formula  space group  case  functional  result  measured
monoclinic Sr3MoN4  C2/c, #15  -  r²SCAN  static dielectric constant 12.8  -
cubic PaSc3Os4 (2 1 1)  Im-3m, #229  -  r²SCAN  work function 3.08 eV  -
tetragonal YHf2N3  I4/mmm, #139  -  r²SCAN  calculated band gap 0.00 eV  -
Hf6ON2  P-31m  -  r²SCAN  density 13.39 g/cm³; energy above competing phases 23 meV/atom; cohesive energy 7.22 eV/atom; states at Fermi level 0.46 per eV per atom  -
tetragonal Ti2Ta3Mo4  I4/mmm, #139  spin-orbit: if heavy  the Boltzmann equation for a metal (r2SCAN, scaled by Ziman's formula, with PBEsol's spin-orbit correction)  phonon-limited resistivity at 77 K by Ziman's formula in r2SCAN, with any correction for spin-orbit coupling 4.89 μΩ cm  -
hexagonal LuGaO3  P63cm, #185  -  r²SCAN  largest coupling of a longitudinal thickness vibration 0.0 %; largest longitudinal piezoelectric strain coefficient 0.5 pC/N; largest longitudinal piezoelectric stress coefficient 0.11 C/m²; largest transverse coefficient e31,f of a clamped film 0.12 C/m²; largest longitudinal piezoelectric voltage coefficient 4.6 mV m/N; largest harvesting figure e31,f²/ε 0.1 GPa  -
orthorhombic MnFe5Co6  Immm, #71  -  r2SCAN, with independent particles  film's extinction coefficient k at 193 nm 1.62; film's refractive index n at 193 nm 1.08; thickness for an optical density of 3 at 193 nm 69 nm  -
tetragonal ordered Cd0.8Zn0.2O  I-4, #82  -  Boltzmann equation in r2SCAN  share of the lattice thermal conductivity that is tunnelling between modes at 300 K by the Boltzmann equation in r2SCAN 2.55 %; ratio of the best direction's lattice thermal conductivity to the worst's at 300 K by the Boltzmann equation in r2SCAN 1.07; lattice thermal conductivity in its worst direction at 300 K by the Boltzmann equation in r2SCAN 7.49 W/(m K); mean width of the phonons, as a share of their frequency, in r2SCAN at 300 K 1.3 %; mean lattice thermal conductivity at 300 K by the Boltzmann equation in r2SCAN 7.84 W/(m K)  -
orthorhombic BaY2O4  Pnma, #62  -  an optimally tuned hybrid with spin-orbit coupling  calculated band gap 5.64 eV  -
tetragonal Pt8Zn (1 0 0)  I4/mmm, #139  -  r²SCAN  work function 5.19 eV  -
hexagonal Y3GaN2 (20-21)  P63/mmc, #194  -  r²SCAN  surface energy 1.20 J/m²  -
tetragonal KAgSe  P4/nmm, #129  -  HSE06  calculated least direct gap 1.43 eV  -
Zn3BeTe4  I-42m  temperature: 300, grain: 20  Boltzmann equation in r2SCAN+rVV10  mean lattice thermal conductivity at 300 K by the Boltzmann equation in r2SCAN 15.81 W/(m K); lattice thermal conductivity in its worst direction at 300 K by the Boltzmann equation in r2SCAN 15.14 W/(m K); ratio of the best direction's lattice thermal conductivity to the worst's at 300 K by the Boltzmann equation in r2SCAN 1.07; mean width of the phonons, as a share of their frequency, at 300 K by the Boltzmann equation in r2SCAN 0.69 %; share of the lattice thermal conductivity that is tunnelling between modes at 300 K by the Boltzmann equation in r2SCAN 0.56 %; mean lattice thermal conductivity in r2SCAN with dispersion forces at 300 K in grains of 20 nm 2.52 W/(m K)  -
Heusler Co2ZrSn  Fm-3m, #225  -  r²SCAN  density 8.87 g/cm³; energy above competing phases -39 meV/atom; cohesive energy 5.00 eV/atom; states at Fermi level 0.19 per eV per atom  density = 8.99 g/cm³ (AlCu2Mn type, X-ray density)
monoclinic Ba2AuTaO6  P21/m, #11  -  r²SCAN  density 8.27 g/cm³; energy above competing phases 77 meV/atom; cohesive energy 5.70 eV/atom  -
monoclinic Y3Zr2N4  C2/m, #12  -  r²SCAN  formation energy -1.71 eV per atom  -